According to scalar-relativistic ωB97M-V, an isolated pair of neutral Cl atoms (lowest electronic state found, relative to the separate atoms) (remark: not checked against measurements) has an interatomic potential energy U(r) at r = 0.45 Å of 939.9 eV, an interatomic potential energy U(r) at r = 0.5 Å of 704.5 eV, an interatomic potential energy U(r) at r = 0.6 Å of 427.3 eV, an interatomic potential energy U(r) at r = 0.7 Å of 280.1 eV, an interatomic potential energy U(r) at r = 0.8 Å of 189.0 eV and an interatomic potential energy U(r) at r = 0.9 Å of 123.6 eV.